Simulation summary

| Formula | Space group | Case | Theory | Remark | Result |
|---|---|---|---|---|---|
| cubic SiC | F-43m | primary knock-on carbon atom, E_PKA = 24.8 eV, one run, T = 0 K, 184 atoms, CN = 4 (Si), initial velocity ≈3° off [110] and 33° off the PKA→bonded neighbor vector, impact parameter b = 0.2 Å to C 3.1 Å ahead | PBEsol on r2SCAN geometries | not checked against measurements | energy stored in the relaxed damage 6.80 eV |
| hexagonal AlN | P63mc | primary knock-on nitrogen atom, wurtzite-type, 192-atom supercell at 0 K, one trajectory, recoil atom 4-fold coordinated by Al, launched with 61.6 eV along [0.19 0.81 -1 0.17], 14° from head-on with a bonding partner, Al atom 1.8 Å along the launch line and 0.4 Å off it | RPBE on r2SCAN geometries | not checked against measurements | energy stored in the relaxed damage 9.17 eV |
| cubic Ge | Fd-3m | primary knock-on germanium atom, primary knock-on atom with 4 bonds to germanium, 0 K simulation cell of 144 atoms, launched roughly 3° off [111] and 3° from head-on toward a bonded neighbor, launch line passing 0.1 Å from the germanium atom 2.5 Å ahead | r2SCAN molecular dynamics | not checked against measurements | energy stored in the relaxed damage (after a recoil of 11.9 eV) 6.00 eV |
| cubic C | Fd-3m | primary knock-on carbon atom, 184-atom simulation box at 0 K, one trajectory at recoil energy 42.8 eV, 4 bonded C neighbours, knock-on along [-1 -0.32 -0.49] at 54° to the direction towards one of them, C atom 2.9 Å forward along the recoil axis and 0.4 Å off it | RPBE on r2SCAN geometries | not checked against measurements; run without spin, though a magnetic state lies lower | energy stored in the relaxed damage 20.00 eV |
| HfO2 | - | recoiling O atom, monoclinic baddeleyite structure, axes a < b < c, β = 99°, bonded to 3 Hf, 192-atom cell at 0 K, kicked along [0.79 -1 0.68], 33° from pointing at a bonded neighbour, on a line that passes 1.0 Å from the O atom 2.6 Å ahead, one trajectory after a recoil of 29.7 eV | PBEsol on r2SCAN geometries | not checked against measurements | energy stored in the relaxed damage 4.90 eV |
| Si3N4 | - | recoiling N atom, β-Si3N4 structure, off the threefold axes, bonded to 3 Si, 182-atom cell at 0 K, kicked about 3° off [10-10], 74° from pointing at a bonded neighbour, on a line that passes 0.2 Å from the N atom 4.2 Å ahead, one trajectory after a recoil of 20.6 eV | HSE06 on r2SCAN geometries | not checked against measurements | energy stored in the relaxed damage 10.36 eV |
| SiO2 | - | recoiling O atom, α-quartz structure, bonded to 2 Si, 180-atom cell at 0 K, kicked along [-0.02 0.02 0.01 -1], 43° from pointing at a bonded neighbour, on a line that passes 1.1 Å from the Si atom 1.2 Å ahead, one trajectory after a recoil of 22.6 eV | r2SCAN | not checked against measurements | energy stored in the relaxed damage 9.24 eV |
| MgO | Fm-3m | recoiling Mg atom, bonded to 6 O, 184-atom cell at 0 K, kicked along [-0.1 0.11 -1], 8° from pointing at a bonded neighbour, on a line that passes 0.3 Å from the O atom 2.1 Å ahead | r2SCAN molecular dynamics | not checked against measurements | energy stored in the relaxed damage (after a recoil of 97.2 eV) 10.05 eV; energy stored in the relaxed damage (after a recoil of 106 eV) 10.05 eV |